Formula & System & Method & Remark & log10 of net reaction events per site per second at 150 °C, disregarding competing reactions & log10 of net reaction events per site per second at 250 °C, disregarding competing reactions & log10 of net reaction events per site per second at 350 °C, disregarding competing reactions \\
\hline
W(110) (clean surface) & reaction Ta(NtBu)(NMe2)3 → Ta(NtBu)(NMe2)2* + NMe2* (Ta(NtBu)(NMe2)3 = (tert-butylimido)tris(dimethylamido)tantalum) at a full inhibitor layer of aniline (bound by aniline → C6H6N* + ½ H2; 2.0 per nm²), lateral cell area 1.48 nm², under 10 Pa of gas & transition-state theory on optB88-vdW//r²SCAN+rVV10 & not checked against measurements; the product can fall back, so it assumes a further step that takes 1 s; with estimated vibrations & -3.3 & -6.3 & -8.3 \\